| compound | space group | system | measured | functional | result |
|---|---|---|---|---|---|
| InNa3O2 | #47 | - | - | SevenNet-0 (machine-learned potential) | VRH shear modulus G 19.12 GPa; E_VRH 48.10 GPa; maximum phonon frequency at Γ (simulation cell) 372.9 1/cm; VRH Poisson's ratio 0.258; aggregate compressional wave velocity VP 4.181 km s⁻¹; shear sound speed (polycrystalline) 2.389 km s⁻¹ |
| ordered Hf0.25Zr0.75O2 | #38 | -3% isotropic strain within the (001) plane | - | PBE0@PBE | calculated direct band gap 7.196 eV |
| HfTa2Nb2N5 | #107 | +1.5% isotropic strain within the (001) plane | - | GGA-PBEsol | unit cell dimension a 3.143 Å; cell parameter along the c axis 22.16 Å; theoretical density 12.08 g/cm^3; mean NN distance 2.185 Å; d_max from N to its first coordination shell 2.340 Å; ε⊥ (normal to the (001) plane) -0.732 % |
| ordered Mg0.5Zn0.5Te | #160 | under uniaxial strain of -0.5% in the [11-20] direction | - | GGA-PBEsol | cell parameter along the c axis 21.87 Å; theoretical density 4.688 g/cm^3; mean NN distance 2.669 Å; d_min(Zn–first shell) 2.632 Å; d_max from Zn to its first coordination shell 2.675 Å; mean lateral strain ε_lat 0.152 % |
| NbSiC2 | #156 | -0.8% isotropic strain within the (0001) plane | - | GGA-PBE | calculated bandgap 0.00 eV |
| zirconium silicate | #216 | - | ZrSiO4 (zircon, I41/amd): bulk modulus 227 GPa (single crystal, 298 K, assumed K' of 6.5; data considered anomalous, high-pressure X-ray diffraction) | GGA-PBEsol | compression modulus 108 GPa |
| CdHgCo4O8 | F-43m | - | - | CHGNet 0.3.0 (machine-learned potential) | VRH shear modulus G 17.43 GPa; E_VRH 48.56 GPa; elastic stiffness constant C11 88.66 GPa; elastic stiffness constant C12 69.37 GPa; elastic stiffness constant C44 25.87 GPa; VRH Poisson's ratio 0.393 |
| Fe3O5 | #38 | applied [010]–[100] shear of +3% | - | GGA-PBE | mean NN distance 1.882 Å; d_min(O–first shell) 1.822 Å; d_max from O to its first coordination shell 2.115 Å |